Computed values

We ran SevenNet-l3i5 (machine-learned potential) on LaScTa2O8 in I-4 and found that its elastic constant C11 is 172.3 GPa, its elastic constant C12 is 159.8 GPa, its elastic constant C13 is 83.13 GPa, its elastic constant C33 is 169.2 GPa, its elastic constant C44 is 11.98 GPa and its maximum phonon frequency at Γ (simulation cell) is 787.2 cm^-1.
When ScBN2 in P3m1 is calculated with PET-OMAD-S (machine-learned potential), the elastic constant C11 is -776.4 GPa, the elastic constant C12 is 1077 GPa, the elastic constant C13 is 147.1 GPa, the elastic constant C33 is 365.3 GPa and the elastic constant C44 is -419.2 GPa.
When LaScLu2O6 in P3m1 (1/1 superlattice) is calculated with MACE-MPA-0 (machine-learned potential), the elastic constant C11 is 206.6 GPa, the elastic constant C12 is 164.7 GPa, the elastic constant C13 is 98.75 GPa, the elastic constant C33 is 166.4 GPa and the elastic constant C44 is 71.49 GPa.